Relaxed structures from a DFT study of B on Al's site at the As core of the 90° Shockley partial in AlAs (F-43m)

They can include metastable forms and reference structures, such as a clean host or a free molecule. Learned potentials proposed many of the starting structures, and made any amorphous part.

The host after the guest has left (288 Al and 288 As atoms), relaxed in r2SCAN:
576
Lattice="19.6482 -19.728 0.0167 22.0094 19.728 -0.0284 0 0 16.0645" pbc="T T T"
As 15.678 -13.57 0.045
As 22.623 -13.56 0.032
Al 17.999 -12.747 0.038
Al 24.907 -12.69 0.014
As 10.988 -10.269 0.033
As 17.982 -10.278 0.022
As 24.896 -10.242 0.003
Al 13.327 -9.452 0.019
Al 20.304 -9.454 0.013
As 20.356 -6.989 0.003
Al 15.726 -6.171 0.006
Al 8.619 -6.129 0.03
As 36.323 -3.804 0.004
As 8.539 -3.66 0.038
Al 3.822 -2.865 0.047
As 7.626 2.894 0.007
Al 30.63 3.652 -0.012
As 30.641 6.134 -0.01
Al 19.042 7.004 -0.009
Al 32.983 6.965 0.009
As 19.062 9.454 -0.001
As 25.999 9.457 -0.006
Al 14.47 10.207 -0.009
Al 21.366 10.285 -0.001
Al 28.328 10.282 -0.005
As 14.46 12.635 0.005
As 21.329 12.74 0.011
As 28.307 12.753 0.002
Al 16.742 13.484 -0.003
Al 23.634 13.569 0.01
As 23.527 16.025 0.021
Al 18.919 16.833 0.022
As 20.42 -16.859 0.071
Al 22.713 -16.022 0.055
Al 31.958 -3.047 0.098
As 3.464 -0.416 0.128
As 38.325 -0.434 0.057
Al 1.116 0.414 0.103
Al 7.985 0.435 0.085
As 35.466 2.845 0.066
Al 37.795 3.689 0.054
Al 14.07 0.633 0.166
As 32.544 -0.662 0.489
Al 11.519 0.647 1.541
As 34.737 -0.639 1.765
As 12.262 -3.607 1.881
As 28.853 -0.43 1.928
Al 24.4 0.428 1.916
As 10.955 2.983 1.944
Al 27.035 3.69 1.949
As 19.15 -13.584 2.049
As 26.057 -13.514 2.005
Al 21.46 -12.747 2.038
As 14.472 -10.307 2.035
As 21.447 -10.285 2.022
As 28.332 -10.253 1.992
Al 16.807 -9.475 2.032
Al 30.643 -9.49 2.001
Al 9.825 -9.416 2.044
Al 23.754 -9.439 2.014
As 30.641 -7.06 2
As 16.865 -6.997 2.026
As 23.804 -6.981 2.002
As 9.843 -6.917 2.036
Al 32.961 -6.36 2.047
Al 19.205 -6.176 2.013
Al 26.116 -6.155 1.992
Al 12.194 -6.101 1.97
As 19.349 -3.708 2.008
As 26.235 -3.696 1.981
Al 35.187 -3.058 2.019
Al 14.691 -2.86 1.98
Al 21.697 -2.864 1.988
Al 28.553 -2.887 1.981
As 15.2 -0.43 2.043
As 22.035 -0.412 1.968
Al 17.522 0.417 1.992
As 31.694 2.832 2.041
As 4.225 2.871 2.036
As 17.752 2.869 1.992
As 24.673 2.881 1.963
Al 34.123 3.574 2.046
Al 20.07 3.708 1.99
Al 6.474 3.77 1.993
Al 13.23 3.825 1.998
As 34.125 6.077 2.019
As 13.291 6.245 1.996
As 20.171 6.166 1.998
As 27.126 6.161 1.98
Al 8.697 7.04 1.962
Al 15.609 6.986 1.998
Al 22.489 7 1.996
Al 29.468 6.983 1.999
As 15.622 9.416 1.998
As 22.521 9.461 2.008
As 29.505 9.464 2.005
Al 17.913 10.261 2.011
Al 24.841 10.288 2.007
As 17.875 12.709 2.026
As 24.815 12.753 2.019
Al 20.163 13.555 2.022
Al 27.135 13.589 2.018
As 20.047 16.003 2.043
Al 22.328 16.85 2.032
As 16.936 -16.905 2.093
Al 19.244 -16.048 2.081
Al 14.458 -12.801 2.052
As 32.957 -3.955 2.094
As 5.044 -3.671 2.058
Al 7.364 -2.797 2.081
Al 4.657 0.427 2.104
Al 31.143 0.419 2.122
As 21.986 19.297 2.066
As 7.059 -0.342 2.206
Al 39.259 0.35 2.177
As 11.822 -0.421 3.747
Al 11.186 -2.811 3.944
Al 27.743 0.444 3.937
As 22.625 -13.566 4.041
Al 17.937 -12.812 4.05
Al 24.918 -12.72 4.027
As 10.984 -10.289 4.049
As 17.954 -10.331 4.034
As 24.897 -10.265 4.017
Al 20.28 -9.484 4.027
Al 13.311 -9.436 4.032
Al 27.199 -9.439 4.003
As 20.344 -7.015 4.016
As 27.227 -6.99 4.001
As 13.344 -6.937 4.008
Al 22.664 -6.164 4.007
Al 29.54 -6.206 4.004
Al 15.702 -6.15 4.027
Al 8.685 -6.031 4.049
As 29.605 -3.753 3.992
As 15.81 -3.671 4.027
As 22.804 -3.703 3.996
Al 18.2 -2.874 4.011
Al 25.13 -2.861 3.986
As 18.551 -0.423 4.039
As 25.423 -0.407 3.962
Al 14.096 0.426 4.043
Al 20.915 0.418 3.998
As 14.326 2.881 3.973
As 21.193 2.871 3.996
As 28.146 2.882 3.989
As 7.554 3.012 4.024
Al 16.633 3.701 3.999
Al 23.533 3.707 3.987
Al 30.523 3.693 4.039
Al 9.831 3.821 3.985
As 16.724 6.15 4.007
As 23.642 6.171 3.999
As 30.608 6.159 4.028
As 9.847 6.252 3.961
Al 32.966 6.94 4.033
Al 12.146 7.033 3.998
Al 19.03 6.984 4.008
Al 25.976 6.996 4
As 19.053 9.438 4.019
As 12.15 9.457 3.995
As 26.02 9.47 4.011
Al 14.477 10.185 4.013
Al 21.359 10.276 4.018
Al 28.351 10.312 4.02
As 14.47 12.6 4.024
As 21.317 12.733 4.031
As 28.362 12.802 4.02
Al 16.721 13.521 4.038
Al 23.623 13.561 4.026
As 23.506 16.016 4.039
Al 18.899 16.907 4.046
As 20.438 -16.867 4.073
Al 22.73 -16.025 4.062
As 15.602 -13.69 4.056
As 36.297 -3.755 4.085
As 8.717 -3.506 4.057
Al 31.905 -2.969 4.053
Al 3.798 -2.874 4.059
As 32.13 -0.508 4.076
As 37.932 -0.459 4.064
As 3.467 -0.419 4.075
Al 34.49 0.298 4.116
Al 1.112 0.4 4.08
As 35.235 2.692 4.067
Al 37.666 3.529 4.052
Al 8.046 0.618 4.301
Al 10.371 0.644 5.393
As 10.972 2.965 5.948
As 26.054 -13.517 6.048
Al 21.455 -12.753 6.044
As 14.468 -10.315 6.034
As 21.441 -10.29 6.034
As 28.329 -10.265 6.007
Al 16.803 -9.483 6.037
Al 30.638 -9.495 6.015
Al 23.748 -9.443 6.02
As 30.636 -7.07 6.007
As 16.864 -7.008 6.023
As 23.793 -6.986 6.015
Al 32.952 -6.359 6.028
Al 19.203 -6.183 6.021
Al 26.105 -6.158 6.005
Al 12.192 -6.097 6.032
As 32.932 -3.958 6.022
As 19.346 -3.718 6.01
As 26.212 -3.702 5.998
As 12.256 -3.599 6.032
Al 21.691 -2.872 6.006
Al 28.526 -2.889 5.988
As 22.02 -0.421 6.006
As 28.764 -0.432 5.959
Al 39.197 0.342 5.996
Al 24.357 0.434 5.998
Al 31.06 0.405 5.993
As 17.735 2.86 6.011
As 24.656 2.885 6.007
Al 20.062 3.696 6.006
Al 27.012 3.702 6.02
Al 13.246 3.767 5.966
As 13.288 6.203 5.994
As 20.169 6.155 6.012
As 27.118 6.169 6.022
Al 8.698 7.027 5.981
Al 15.598 6.983 6.015
Al 22.487 6.99 6.011
As 15.613 9.419 6.033
As 22.52 9.45 6.02
As 29.503 9.461 6.037
Al 17.907 10.262 6.027
Al 24.839 10.276 6.021
As 17.867 12.712 6.048
As 24.809 12.738 6.027
Al 20.155 13.564 6.04
Al 27.126 13.567 6.025
Al 22.318 16.857 6.047
As 16.923 -16.909 6.075
Al 19.236 -16.056 6.063
As 19.143 -13.59 6.053
Al 14.448 -12.809 6.054
Al 9.824 -9.422 6.055
As 9.843 -6.922 6.052
As 5.023 -3.703 6.051
Al 35.141 -3.027 6.135
Al 7.332 -2.822 6.053
Al 14.668 -2.842 6.059
As 15.013 -0.383 6.149
Al 4.511 0.417 6.113
Al 17.41 0.416 6.053
As 31.664 2.816 6.053
As 4.217 2.874 6.059
Al 34.096 3.562 6.075
Al 6.474 3.768 6.053
As 34.115 6.067 6.052
Al 29.463 6.977 6.053
As 20.033 16.015 6.055
As 21.969 19.307 6.054
As 6.807 -0.412 6.158
As 34.586 -0.63 6.488
As 32.318 -0.661 7.747
As 10.355 -0.393 7.712
Al 24.903 -12.695 8.04
As 17.973 -10.286 8.05
As 24.888 -10.25 8.03
Al 13.318 -9.462 8.044
Al 20.296 -9.461 8.042
Al 27.195 -9.447 8.014
As 13.37 -6.978 8.019
As 20.347 -6.996 8.034
As 27.218 -7.004 8.009
Al 15.721 -6.177 8.035
Al 22.668 -6.16 8.026
Al 29.528 -6.233 8.008
As 29.576 -3.796 7.982
As 15.857 -3.71 8.027
As 22.801 -3.699 8.02
Al 31.878 -3.065 8
Al 18.225 -2.889 8.025
Al 25.128 -2.856 8.013
Al 10.869 -2.82 7.959
As 18.575 -0.441 8.017
As 25.449 -0.407 8.018
Al 20.907 0.419 8.009
Al 27.813 0.392 8.03
As 7.628 2.893 8.036
As 21.184 2.871 8.018
As 28.162 2.851 8.031
As 14.35 3.029 8.017
Al 16.677 3.747 8.021
Al 23.52 3.712 8.021
Al 37.761 3.674 8.047
Al 9.864 3.803 7.953
As 9.848 6.235 7.985
As 16.74 6.185 8.025
As 23.63 6.172 8.024
Al 12.153 7.011 8.001
Al 19.045 7 8.021
Al 25.963 6.993 8.033
As 12.152 9.441 8
As 19.065 9.449 8.03
As 26 9.458 8.035
Al 14.459 10.231 8.037
Al 21.369 10.282 8.029
Al 28.33 10.277 8.049
As 21.331 12.737 8.038
As 28.31 12.749 8.041
Al 23.636 13.566 8.037
As 23.53 16.023 8.04
As 20.422 -16.861 8.073
Al 22.713 -16.024 8.071
As 15.66 -13.583 8.065
As 22.62 -13.564 8.053
Al 17.984 -12.756 8.06
As 10.98 -10.284 8.067
Al 8.621 -6.131 8.063
As 8.542 -3.662 8.068
Al 3.824 -2.865 8.07
As 3.464 -0.417 8.14
As 38.17 -0.428 8.11
Al 1.115 0.412 8.082
Al 7.991 0.435 8.112
As 35.428 2.829 8.069
Al 30.556 3.616 8.092
As 30.623 6.107 8.068
Al 32.965 6.945 8.058
As 14.432 12.668 8.059
Al 16.718 13.508 8.068
Al 18.87 16.847 8.072
As 36.269 -3.779 8.152
Al 14.073 0.633 8.195
Al 35.809 0.385 8.321
Al 11.521 0.649 9.572
As 12.26 -3.609 9.913
As 29.175 -0.473 9.864
As 26.058 -13.515 10.032
As 21.454 -10.275 10.049
As 28.337 -10.256 10.019
Al 30.654 -9.496 10.022
Al 23.759 -9.437 10.043
As 30.649 -7.069 10.012
As 23.806 -6.98 10.031
Al 19.207 -6.17 10.045
Al 26.12 -6.159 10.019
Al 12.194 -6.103 10
As 19.343 -3.706 10.044
As 26.25 -3.702 10.001
Al 14.689 -2.863 10.013
Al 21.689 -2.865 10.03
Al 28.57 -2.866 9.983
As 21.99 -0.411 10.035
Al 17.512 0.414 10.03
Al 24.335 0.435 10.015
As 17.748 2.865 10.028
As 24.665 2.887 10.03
As 10.954 2.985 9.977
Al 20.064 3.706 10.027
Al 27.037 3.698 10.041
Al 6.473 3.77 10.02
Al 13.229 3.828 10.03
As 20.17 6.162 10.029
As 27.124 6.166 10.044
As 13.288 6.25 10.03
Al 8.699 7.038 9.99
Al 15.605 6.998 10.032
Al 22.485 7.002 10.032
As 15.616 9.433 10.038
As 22.522 9.462 10.039
Al 17.916 10.254 10.043
Al 24.84 10.294 10.042
As 24.819 12.758 10.047
Al 20.169 13.553 10.047
Al 27.138 13.595 10.049
Al 22.343 16.849 10.048
As 16.967 -16.848 10.085
Al 19.276 -16.022 10.083
As 19.168 -13.561 10.068
Al 14.485 -12.764 10.077
Al 21.476 -12.737 10.062
As 14.483 -10.28 10.062
Al 16.818 -9.459 10.06
Al 9.825 -9.419 10.078
As 16.867 -6.986 10.056
As 9.842 -6.92 10.069
Al 32.929 -6.233 10.076
As 32.866 -3.785 10.119
As 5.049 -3.666 10.083
Al 35.103 -2.866 10.135
Al 7.368 -2.794 10.109
As 15.192 -0.432 10.078
Al 31.923 0.242 10.123
Al 4.662 0.431 10.116
Al 39.364 0.426 10.06
As 31.862 2.738 10.055
As 4.221 2.873 10.059
Al 34.231 3.618 10.079
As 34.161 6.109 10.059
Al 29.48 6.951 10.079
As 29.511 9.443 10.058
As 17.884 12.698 10.058
As 20.061 16.007 10.056
As 22.039 19.304 10.063
As 7.064 -0.339 10.232
As 34.592 -0.448 10.295
As 11.815 -0.419 11.78
Al 27.918 0.366 11.808
As 24.888 -10.28 12.048
Al 27.189 -9.473 12.033
As 20.363 -6.989 12.048
As 27.199 -7.039 12.029
As 13.346 -6.928 12.04
Al 29.515 -6.313 12.024
Al 22.682 -6.151 12.038
As 29.52 -3.903 11.984
As 22.827 -3.692 12.027
Al 18.198 -2.872 12.049
Al 25.158 -2.854 12.001
Al 11.185 -2.811 11.977
As 25.532 -0.409 11.967
As 28.247 2.821 12.013
As 14.321 2.882 12.007
As 21.182 2.877 12.037
Al 16.627 3.7 12.031
Al 23.518 3.721 12.028
Al 9.828 3.826 12.017
As 16.721 6.149 12.035
As 23.634 6.183 12.038
As 9.848 6.259 11.994
Al 12.147 7.046 12.033
Al 19.029 6.978 12.038
Al 25.967 7.012 12.041
As 19.06 9.428 12.045
As 12.151 9.474 12.031
As 26.017 9.484 12.048
Al 14.466 10.241 12.038
Al 21.361 10.276 12.046
As 14.45 12.676 12.043
As 20.438 -16.852 12.097
Al 22.734 -16.023 12.091
As 15.694 -13.552 12.083
As 22.626 -13.566 12.071
Al 18.013 -12.736 12.079
Al 24.918 -12.73 12.058
As 10.99 -10.281 12.081
As 17.991 -10.272 12.066
Al 20.311 -9.451 12.058
Al 13.319 -9.424 12.064
Al 15.706 -6.143 12.061
Al 8.685 -6.027 12.081
As 36.304 -3.751 12.078
As 15.809 -3.666 12.062
As 8.715 -3.503 12.09
Al 3.809 -2.867 12.084
As 3.492 -0.411 12.096
As 18.533 -0.421 12.083
As 38.297 -0.413 12.076
Al 1.153 0.425 12.086
Al 14.088 0.427 12.077
Al 20.888 0.424 12.052
Al 35.972 0.437 12.059
As 35.497 2.879 12.085
As 7.548 3.017 12.056
Al 30.683 3.529 12.082
Al 37.814 3.713 12.073
As 30.666 6.05 12.071
Al 32.99 6.95 12.065
Al 28.351 10.32 12.052
As 21.328 12.732 12.054
As 28.362 12.809 12.052
Al 16.732 13.527 12.055
Al 23.631 13.565 12.054
As 23.52 16.022 12.058
Al 18.912 16.854 12.06
Al 31.751 -3.046 12.186
Al 8.038 0.623 12.334
As 31.386 -0.623 12.618
Al 10.363 0.645 13.426
As 29.058 -0.581 13.752
As 28.339 -10.256 14.044
As 23.798 -6.987 14.048
Al 26.111 -6.179 14.038
As 19.362 -3.704 14.043
As 26.214 -3.725 14.022
Al 28.541 -2.987 13.982
Al 21.711 -2.861 14.034
As 22.061 -0.412 14.024
Al 24.416 0.433 13.979
As 17.728 2.861 14.044
As 24.68 2.888 14.02
As 10.967 2.966 13.981
Al 20.051 3.702 14.041
Al 27.049 3.687 13.991
Al 13.241 3.771 13.999
As 13.284 6.208 14.027
As 20.163 6.159 14.047
As 27.131 6.159 14.033
Al 8.702 7.034 14.018
Al 15.595 6.988 14.037
Al 22.479 6.999 14.044
Al 29.481 6.963 14.042
As 15.613 9.426 14.041
Al 17.914 10.25 14.048
As 16.967 -16.85 14.123
Al 19.279 -16.027 14.114
As 19.17 -13.564 14.092
As 26.056 -13.513 14.084
Al 14.516 -12.736 14.092
Al 21.477 -12.74 14.083
As 14.498 -10.261 14.071
As 21.453 -10.278 14.069
Al 30.651 -9.477 14.06
Al 9.826 -9.416 14.083
Al 16.831 -9.449 14.073
Al 23.757 -9.443 14.055
As 16.88 -6.981 14.058
As 30.658 -7.045 14.055
As 9.843 -6.918 14.085
Al 32.971 -6.293 14.083
Al 19.22 -6.166 14.055
Al 12.193 -6.094 14.067
As 32.966 -3.866 14.112
As 5.02 -3.694 14.086
As 12.254 -3.597 14.066
Al 35.188 -2.923 14.083
Al 7.33 -2.818 14.087
Al 14.666 -2.841 14.094
As 35.002 -0.454 14.05
Al 17.398 0.418 14.093
Al 39.388 0.427 14.097
As 31.973 2.797 14.132
As 4.208 2.879 14.098
Al 34.299 3.689 14.102
Al 6.47 3.77 14.09
As 34.198 6.16 14.076
As 22.516 9.458 14.054
As 29.51 9.452 14.052
Al 24.834 10.287 14.054
As 17.887 12.696 14.05
As 24.806 12.748 14.061
Al 20.172 13.556 14.063
Al 27.124 13.576 14.056
As 20.067 16.012 14.068
Al 22.351 16.855 14.073
As 22.08 19.316 14.084
As 6.801 -0.408 14.194
As 15.004 -0.382 14.185
Al 4.503 0.422 14.156
Al 32.733 0.414 14.35
As 10.35 -0.392 15.747
Al 27.986 0.42 15.894
As 27.239 -6.984 16.05
As 22.824 -3.689 16.046
As 29.625 -3.738 16.04
Al 25.159 -2.85 16.028
Al 10.866 -2.819 15.994
As 18.59 -0.436 16.043
As 25.582 -0.405 15.954
Al 20.928 0.42 16.024
Al 36.027 0.419 16.046
As 21.188 2.874 16.041
As 28.234 2.869 15.988
As 14.347 3.029 16.048
Al 23.525 3.713 16.026
Al 9.862 3.804 15.988
As 9.847 6.236 16.022
As 16.738 6.187 16.048
As 23.631 6.173 16.047
Al 12.151 7.014 16.038
Al 25.965 6.99 16.041
As 12.152 9.445 16.044
Al 27.204 -9.433 16.051
As 13.375 -6.97 16.056
Al 22.679 -6.153 16.058
Al 29.552 -6.195 16.057
As 15.863 -3.705 16.06
Al 18.232 -2.884 16.056
Al 16.673 3.75 16.052
